Calculated properties

PBE predicts that YNiIr (Imma) (1 + 1 superlattice) (remark: doubtful: it includes the strain energy of another functional's geometry) has a formation energy from the elements of -0.6 eV/atom.
MACE-MPA-0 (machine-learned potential) gives SrPd2AsSb (I4mm) a formation energy from the elements of -0.8 eV/atom.
RPBE predicts that Rh2SiGe (Pmc2_1, #26) (superlattice, 3/3 stacking) (remark: doubtful: it includes the strain energy of another functional's geometry) has a formation energy from the elements of -0.6 eV/atom.
LDA predicts that a sheet of CoTe2 has a formation energy from the elements of -0.1 eV/atom.
r2SCAN+D3(BJ) gives a 2D slab of bismuth telluride (Bi2Te3) (remark: doubtful: it includes the strain energy of another functional's geometry) a formation energy from the elements of -0.2 eV/atom.
PET-MAD-S 1.6 (machine-learned potential) gives A15 Nb3Ir a formation energy from the elements of -0.5 eV/atom.
MACE-MPA-0 (machine-learned potential) gives a 2D slab of HfSTe (remark: doubtful: it includes the strain energy of another functional's geometry) a formation energy from the elements of -1.2 eV/atom.
PBEsol predicts that AuNiPdGe (P3m1) has a formation energy from the elements of 0.0 eV/atom.
LDA predicts that YCuZnP2 (P3m1) (remark: doubtful: it includes the strain energy of another functional's geometry) has a formation energy from the elements of -0.8 eV/atom.
PBE+D3(BJ) predicts that a sheet of ZnAl2S4 has a formation energy from the elements of -0.9 eV/atom.
MS2 predicts that Al2SbAs (P-4m2, #115) (superlattice, 1/1 stacking) has a formation energy from the elements of -0.4 eV/atom.
PBE gives Ni2PAs (P-6m2, #187) (remark: doubtful: it includes the strain energy of another functional's geometry) a formation energy from the elements of -0.3 eV/atom.
PBEsol gives ZrTi2VSi2Ge2 (Pmmm) (2 + 2 superlattice) a formation energy from the elements of -0.5 eV/atom.
r2SCAN predicts that Ag3Au3Sn2 (P-6m2, #187) has a formation energy from the elements of 0.0 eV/atom.
PET-OMAD-S (machine-learned potential) gives TaNbW2C2N2 (Pmm2, #25) (superlattice, 1/1 stacking) a formation energy from the elements of -0.7 eV/atom.
PBEsol predicts that Cd2Zn2TeSe2S (R3m, #160) (superlattice, 1/1 stacking) has a formation energy from the elements of -0.5 eV/atom.